DFT results

r2SCAN run on amorphous InGaZnO4 of low density (5.53 g/cm³), Zn atom (neighbours O at 1.88, 1.89 and 1.95 Å; H at 1.82 Å; nearest metal Ga at 3.09 Å; 1.82 Å from the defect) at interstitial H (charge 0; as H on metal; nearest metals Zn at 1.7 Å, Zn at 1.8 Å, Ga at 3.1 Å, Zn at 3.4 Å and Ga at 3.6 Å) (remark: a learned potential made the glass; the structure isn't a minimum in HSE06; this form is never the stable one in HSE06) finished: s-orbital spin population in the atom's PAW sphere = -0.010 electrons, spin-up minus spin-down p occupancy of the atom's PAW sphere = 0.002 electrons, net spin of d character in the atom's projector augmented-wave sphere = 0.045 electrons
r2SCAN run on amorphous oxide of In and Zn in the atomic ratio 1:3, O atom (neighbours In at 2.05 Å (which has 6 O), In at 2.08 Å (4 O), In at 2.16 Å (6 O); 2.49 Å from the defect) at an O vacancy holding two H (charge +1; as two H on metals; the missing O was bonded to 1 In and 3 Zn; nearest metals In at 1.9 Å, Zn at 2.1 Å, Zn at 2.2 Å, Zn at 2.4 Å and In at 3.3 Å) (remark: a learned potential made the glass; the structure isn't a minimum in HSE06; this form is never the stable one in HSE06) finished: s-orbital spin population in the atom's PAW sphere = 0.002 electrons, spin-up minus spin-down p occupancy of the atom's PAW sphere = 0.056 electrons
LAK on r²SCAN geometries run on amorphous In-Ga-Zn oxide (In:Ga:Zn = 3:2:1), O atom (neighbours Ga at 1.82 Å (which has 3 O), In at 2.14 Å (6 O), In at 2.17 Å (6 O); 2.98 Å from the defect) at an O vacancy (charge +1; the missing O was bonded to 1 In and 2 Ga; nearest metals Ga at 1.8 Å, Ga at 2.1 Å, In at 2.6 Å, Ga at 3.3 Å and Zn at 3.6 Å) (remark: a learned potential made the glass; it may ionize in a larger cell; this form is never the stable one in HSE06) finished: s-orbital spin population in the atom's PAW sphere = 0.005 electrons, spin-up minus spin-down p occupancy of the atom's PAW sphere = 0.041 electrons
LAK on r²SCAN geometries run on amorphous In-Ga-Zn-O (In:Ga:Zn = 1:4:1), O atom (neighbours Ga at 1.83 Å (which has 4 O), Zn at 2.04 Å (4 O), In at 2.20 Å (6 O); 3.07 Å from the defect) at an O vacancy (charge +1; the missing O was bonded to 1 Ga and 2 Zn; nearest metals Ga at 1.8 Å, Zn at 2.0 Å, Zn at 2.3 Å, Ga at 3.2 Å and Ga at 3.5 Å) (remark: a learned potential made the glass; this form is never the stable one in HSE06) finished: s-orbital spin population in the atom's PAW sphere = 0.003 electrons, spin-up minus spin-down p occupancy of the atom's PAW sphere = 0.033 electrons
r2SCAN run on amorphous In-Ga-Zn-O (In:Ga:Zn = 1:1:4), O atom (neighbours Zn at 1.91 Å (which has 3 O), Zn at 1.97 Å (4 O), Zn at 2.01 Å (4 O), Zn at 2.03 Å (3 O); 2.7 Å from the defect) at an O vacancy (charge +1; the missing O was bonded to 4 Zn; nearest metals Zn at 1.9 Å, Zn at 2.1 Å, Zn at 2.3 Å, Zn at 3.1 Å and In at 3.5 Å) (remark: a learned potential made the glass; this form is never the stable one in HSE06) finished: s-orbital spin population in the atom's PAW sphere = 0.010 electrons, spin-up minus spin-down p occupancy of the atom's PAW sphere = 0.084 electrons
LAK on r²SCAN geometries run on amorphous oxide of In and Zn in the atomic ratio 1:5, Zn atom (neighbours O at 1.96, 2.02, 2.07 and 2.29 Å; H at 1.72 Å; nearest metal Zn at 2.75 Å; 1.72 Å from the defect) at an O vacancy holding two H (charge +1; as two H on metals; the missing O was bonded to 4 Zn; nearest metals Zn at 1.8 Å, Zn at 1.9 Å, Zn at 2.3 Å, Zn at 2.4 Å and Zn at 3.1 Å) (remark: a learned potential made the glass; the structure isn't a minimum in HSE06; this form is never the stable one in HSE06) finished: s-orbital spin population in the atom's PAW sphere = -0.009 electrons, spin-up minus spin-down p occupancy of the atom's PAW sphere = -0.006 electrons, net spin of d character in the atom's projector augmented-wave sphere = 0.075 electrons
r2SCAN run on amorphous oxide of Ga and Zn in the atomic ratio 1:1, H atom (neighbours Ga at 1.63 Å (which has 4 O), Zn at 1.86 Å (4 O); nearest O at 2.52 and 2.54 Å) at an O vacancy holding one H (charge 0; as H on metal; the missing O was bonded to 2 Ga and 1 Zn; nearest metals Zn at 1.8 Å, Ga at 1.9 Å, Zn at 2.5 Å, Ga at 2.8 Å and Ga at 3.3 Å) (remark: a learned potential made the glass; this form is never the stable one in HSE06) finished: s-orbital spin population in the atom's PAW sphere = 0.002 electrons
LAK on r²SCAN geometries run on amorphous Ga2O3, Ga atom (neighbours O at 1.86, 1.87, 1.91 and 1.92 Å; nearest metal Ga at 2.78 Å; 1.9 Å from the defect) at an O vacancy (charge +1; the missing O was bonded to 3 Ga; nearest metals Ga at 1.7 Å, Ga at 1.9 Å, Ga at 2.1 Å, Ga at 3.0 Å and Ga at 3.5 Å) (remark: a learned potential made the glass; this form is never the stable one in HSE06) finished: s-orbital spin population in the atom's PAW sphere = 0.015 electrons, spin-up minus spin-down p occupancy of the atom's PAW sphere = 0.017 electrons, net spin of d character in the atom's projector augmented-wave sphere = 0.010 electrons
LAK on r²SCAN geometries run on amorphous In-Ga-Zn-O (In:Ga:Zn = 10:1:1), O atom (neighbours In at 2.09 Å (which has 3 O), In at 2.20 Å (5 O), In at 2.27 Å (6 O), In at 2.31 Å (6 O); 3.32 Å from the defect) at an O vacancy (charge +1; the missing O was bonded to 3 In; nearest metals In at 1.7 Å, In at 2.1 Å, In at 2.7 Å, In at 3.0 Å and In at 3.5 Å) (remark: a learned potential made the glass; the structure isn't a minimum in HSE06; this form is never the stable one in HSE06) finished: s-orbital spin population in the atom's PAW sphere = 0.004 electrons, spin-up minus spin-down p occupancy of the atom's PAW sphere = 0.061 electrons
r2SCAN run on amorphous oxide of In and Ga in the atomic ratio 2:1, In atom (neighbours O at 2.11, 2.15, 2.18, 2.20 and 2.21 Å; nearest metal In at 3.13 Å; 2.14 Å from the defect) at an O vacancy (charge +1; the missing O was bonded to 3 In and 1 Ga; nearest metals In at 1.9 Å, In at 2.1 Å, Ga at 2.2 Å, In at 2.7 Å and Ga at 3.3 Å) (remark: a learned potential made the glass; this form is never the stable one in HSE06) finished: s-orbital spin population in the atom's PAW sphere = 0.028 electrons, spin-up minus spin-down p occupancy of the atom's PAW sphere = 0.030 electrons, net spin of d character in the atom's projector augmented-wave sphere = 0.013 electrons
HSE06 on r²SCAN geometries run on amorphous oxide of Ga and Zn in the atomic ratio 5:1, H atom (neighbours Zn at 1.83 Å (which has 4 O); nearest O at 2.27 and 2.40 Å) with the most spin in its sphere at interstitial H (charge 0; as H on metal; nearest metals Zn at 1.8 Å, Zn at 2.3 Å, Ga at 2.5 Å, Ga at 2.9 Å and Ga at 3.1 Å) (remark: a learned potential made the glass; this form is never the stable one in HSE06) finished: s-orbital spin population in the atom's PAW sphere = 0.316 electrons
r2SCAN run on amorphous oxide of In and Ga in the atomic ratio 1:5, O atom (neighbours Ga at 1.93 Å (which has 4 O), Ga at 2.17 Å (6 O), In at 2.19 Å (6 O), In at 2.36 Å (6 O); 2.62 Å from the defect) at an O vacancy holding two H (charge +1; as H2; the missing O was bonded to 3 Ga; nearest metals Ga at 2.2 Å, Ga at 2.2 Å, Ga at 2.5 Å, In at 3.5 Å and Ga at 3.7 Å) (remark: a learned potential made the glass; it may ionize in a larger cell; this form is never the stable one in HSE06) finished: s-orbital spin population in the atom's PAW sphere = 0.005 electrons, spin-up minus spin-down p occupancy of the atom's PAW sphere = 0.041 electrons